First-principles data

We ran r2SCAN on Ba$_2$Zn$_2$O$_2$SeTe(11-20) surface (P3m1, no. 156) (slab thickness = 8.4 Å) and found that its ionization potential is 4.42 eV.
We ran mTASK on ordered Mg$_{0.2}$Cd$_{0.8}$O(100) surface (I-4, no. 82) (slab thickness = 15.7 Å) and found that its ionization potential is 5.24 eV.
When the Rb2RuCl4Br2 (100) surface (I4/mmm, No. 139) (slab thickness = 14.2 Å) is calculated with r2SCAN (remark: doubtful: the run may have ended in a false, metastable or unconverged electronic or spin state), the ionization potential is 6.15 eV.
When SrS$_3$(100) surface (Aea2, no. 41) (slab thickness = 6.7 Å) is calculated with r2SCAN, the ionization potential is 4.90 eV.
We ran WC on MgBe$_2$P$_2$(11-20) surface (P-3m1, no. 164) (slab thickness = 10.9 Å) and found that its ionization potential is 4.91 eV.
We ran HSE06 on ordered Rb$_{0.5}$K$_{0.5}$Cl(110) surface (Fm-3m, no. 225) (slab thickness = 8.1 Å) and found that its ionization potential is 6.36 eV.
When a (001) surface slab of InI$_2$ (~11 Å thick, outermost I replaced by Cl) is calculated with HSE06, the ionization potential is 6.60 eV.
When Tl$_2$ZrF$_6$(10-10) surface (P-3m1, no. 164) (slab thickness = 21.0 Å) is calculated with PBEsol, the ionization potential is 7.20 eV.